Simulation summary

At the HSE06 hybrid DFT level, NbNi7 in P-6m2 shows a bulk modulus of 218 GPa. At the r2SCAN meta-GGA level, Ag₄WO₅ in I4/m (biaxially strained by +2% in the (001) plane) shows a volume of 14.3 Å³/atom. According to MEAM (force field), Fe₃Ni₇ in C2/m (biaxially strained by +1.5% in the (001) plane) has an energy relative to the unstrained cell of 4.944 meV/atom and a mean in-plane stress, positive in tension of 4.598 GPa. According to DFT (PBEsol), ordered MgPbS₀.₅Se₁.₅ in P3m1 has a volume of 30.5 Å³/atom. According to PET-OMAD-S (machine-learned potential), Ca4SSe3 in Cmmm has a formation energy of -2.09 eV/atom. According to PBEsol+SOC, Li₂ReBr₆ in P3̄1m (remark: not the ground state) has a magnetic moment of 0.32 μB/atom. According to DFT-LDA, HfZr4N5 in I4/mmm (+2.4% biaxial strain in the (001) plane) has a density of states within about 0.2 eV of the Fermi level of 0.327 states/eV per atom, an energy relative to the unstrained cell of 25.72 meV/atom and a mean in-plane stress, positive in tension of 13.87 GPa. At the r2SCAN+D3(BJ) level, PtTa₂S₄Se₂ in C2/m (pressure: 6 GPa) shows a longest distance from Ta to its first shell of neighbours of 2.590 Å and a change in volume of -9.881 %. According to DFT (PBEsol), Fe7Pd9 in I4/mmm (remark: not the ground state) has a magnetic moment of 0.24 μB/atom. According to HSE06 hybrid DFT, CsClF₆ in R3̄m has a lattice constant a of 5.801 Å, a density of 3.118 g/cm³ and a mean distance to the nearest neighbour of 1.963 Å. According to DFT (PBEsol), Ni₂PdAl in P4/mmm has a density of 8.624 g/cm³, a mean distance to the nearest neighbour of 2.557 Å, a lattice constant a of 3.616 Å, a lattice constant c of 3.694 Å and a mean distance from the Ni site to its 12 nearest neighbours of 2.575 Å. According to DD-RSH-CAM, RbSr₂BiO₅ in Immm has a calculated smallest direct gap of 4.417 eV. In experiments on PbSiO3 (alamosite, P2/c), the formation enthalpy is -273.83 kcal/mol, or -2.3749 eV/atom. At the MS2 level, lead metasilicate (PbSiO₃) in Pm3̄m shows a formation energy of -1.75 eV/atom. According to DFT (PBEsol), hafnium oxysulfide (HfOS) in P2₁3 has a lowest optical phonon at the zone centre (negative if imaginary) of 104.0 cm⁻¹, a mean electronic relative permittivity of 7.332, a long-wavelength refractive index (mean over directions) of 2.708 and a birefringence (extraordinary less ordinary index) of 0.000. At the MS-PBEl level, CeMnNiGe₂ in I4̄m2 (remark: doubtful) shows a volume of 17.3 Å³/atom. According to PET-OMat-S (machine-learned potential), ordered LaMg₃Si₀.₅Ge₀.₅ in Amm2 has a lowest optical phonon at the zone centre (negative if imaginary) of 50.15 cm⁻¹. At the r2SCAN meta-GGA level, Cd6SnS3Se4 in Cm (+2% biaxial strain in the (001) plane) shows a lattice constant a of 17.67 Å, a lattice constant b of 4.076 Å, a lattice constant c of 9.657 Å, a density of 6.236 g/cm³, a mean distance to the nearest neighbour of 2.784 Å and a shortest distance from Se to its first shell of neighbours of 2.783 Å. At the r2SCAN meta-GGA level, RuCoSi in P4/nmm (remark: doubtful) shows a bulk modulus of 224 GPa. At the rev-vdW-DF2 level, CoTeBr in P3m1 shows an elastic constant C33 of 27.13 GPa, an elastic constant C44 of 6.72 GPa and a Poisson's ratio (Hill average) of 0.289. At the rev-vdW-DF2 level, chlorine (Cl) in Cmce shows a calculated band gap of 2.17 eV. At the r2SCAN+D3(BJ) level, WV3S4Se2Te2 in P3m1 shows a magnetic moment of 0.26 μB/atom. At the PET-OMAD-S (machine-learned potential) level, V₂MoSi₅C₈ in R3m shows a lowest optical phonon at the zone centre (negative if imaginary) of 54.64 cm⁻¹. At the vdW-DF level, B₅PAs₂Sb₂ in I4̄m2 shows a formation energy of 0.14 eV/atom. According to r2SCAN+rVV10, Ca2NiCd3Ga4 in P-4m2 (on the lattice of Ca2NiAu3Ga4) (remark: doubtful) has a density of states within about 0.2 eV of the Fermi level of 0.468 states/eV per atom.